According to SevenNet-0 (machine-learned potential), HfCuCd intermetallic [P-62m, #189] (remark: doubtful: it relaxed to a cell whose proportions differ from the given one's by over 8%) has a G_VRH of 17.64 GPa, an E_VRH of 50.38 GPa, a single-crystal elastic constant C11 of 138.9 GPa, a single-crystal elastic constant C12 of 101.6 GPa, a single-crystal elastic constant C13 of 112.4 GPa and a single-crystal elastic constant C33 of 119.0 GPa.